Calculated properties

K2CuCoH6 (P-3m1) by LDA (remark: doubtful) → directional harmonic mean hole mass ⟨1/mh*⟩⁻¹ 2.182 m₀